β-silicon carbide, Zn replacing Si, 3C polytype, charge -1, spin 1/2, about C3v symmetry, nucleus: Si with 4 C at 1.84 to 1.90 Å, 4.93 Å from the atom with the most spin, mean of 3 alike / PBEsol on HSE06 geometries (remark: the isotropic part lacks core polarization) / A_iso(²⁹Si): -3.54 MHz / axial spin-dipolar term b of the ²⁹Si A-tensor (A∥ = a_iso + 2b): -1.63 MHz